Formula; Space group; Case; Functional; Remark; Result
copper(I) sulfate (Cu2SO4); Fddd, orthorhombic; -; r2SCAN+rVV10; -; volume 12.1 Å³ per atom
CuAuIn2Te2Se2; C2, monoclinic; -; hybrid DFT (HSE06); -; calculated least direct gap 0.32 eV
Mg3Cu4Al2; C2/m; (001) surface; DFT (r2SCAN); -; surface energy 1.25 J/m²
defect chalcopyrite manganese gallium selenide; -; (1 1 0) slab; r2SCAN+rVV10; may be polar; surface energy 0.69 J/m²
AgAl8; I4/mmm, tetragonal; -; DFT (r2SCAN); -; "London penetration depth without defects in r2SCAN, with any correction for spin-orbit coupling 26 nm; coherence length without defects in r2SCAN, with any correction for spin-orbit coupling 3701 nm; product of λ and the phonons' mean square energy in r2SCAN, with any correction for spin-orbit coupling 307 meV²; logarithmic mean energy of the phonons that couple 23.3 meV"
Rh3Se8; R-3, rhombohedral; -; DFT (r2SCAN); -; "width of the hyperbolic range of photon energy 0.23 eV; chroma C* 4; lightness L* 74.5; redness a* -4; yellowness b* 1; least plasma energy over polarisations 1.07 eV"
Li2Cd5O5; Amm2, orthorhombic; -; DFT (r2SCAN); -; calculated band gap 0.00 eV
BaPdGe2; Cmcm; -; DFT (r2SCAN); -; "density 6.86 g/cm³; energy above competing phases 37 meV/atom; cohesive energy 4.12 eV/atom; states at Fermi level 0.57 per eV per atom"
Hf2Co; Fd-3m, cubic; -; DFT (r2SCAN); -; "density 12.91 g/cm³; energy above competing phases 85 meV/atom; cohesive energy 6.01 eV/atom; states at Fermi level 0.80 per eV per atom"
Mg2ZnO3; P-3m1, trigonal; -; PBEsol, with HSE06's band energies; -; "weighted electron mobility, the mobility times the density-of-states mass to the power 3/2 37 cm²/(V s); electron mobility along c, where the crystal is tetragonal, trigonal or hexagonal 210 cm²/(V s)"
indium tellurate (In2TeO6); P321, trigonal; -; hybrid DFT (HSE06); -; formation energy -1.40 eV per atom
NdMoO4; P21/c, monoclinic; -; hybrid DFT (HSE06); -; "density 6.57 g/cm³; energy above competing phases 69 meV/atom"